With LAK on r2SCAN geometries, we obtain for a Ga atom (bonded to 4 O at 1.78 to 1.95 Å) in amorphous-phase Ga2O3 (defect-free, quenched sample 2) (remark: such values missed their lab check; a learned potential made the glass) a C_Q (e²qQ/h) of ⁷¹Ga of 24.4 MHz.
Calculations on a Ga atom (bonded to 4 O; 3.19 Å from the defect) at interstitial H (charge +1; as a hydroxyl; nearest metals Zn at 2.3 Å, Ga at 2.4 Å, Zn at 2.8 Å, Zn at 2.9 Å and Zn at 3.1 Å) in amorphous InGaZnO4 of low density (5.53 g/cm³) with LAK on r2SCAN geometries (remark: such values missed their lab check; a learned potential made the glass; the sign means little, as η is near 1) yield a C_Q (e²qQ/h) of ⁷¹Ga of -8.7 MHz.
With r2SCAN, we obtain for a Ga atom (bonded to 4 O; 2.43 Å from the defect) at interstitial H (charge -1; as a hydroxyl; nearest metals Zn at 2.3 Å, Ga at 2.4 Å, Ga at 2.4 Å, In at 2.8 Å and In at 2.9 Å) in amorphous In-Ga-Zn-O (In:Ga:Zn = 2:2:1) (remark: such values missed their lab check; a learned potential made the glass; it may ionize in a larger cell; metals trap two of the electrons, and in HSE06 such forms are almost never as stable as charge +1) a C_Q (e²qQ/h) of ⁷¹Ga of 16.7 MHz and an electric field gradient asymmetry parameter of 0.23.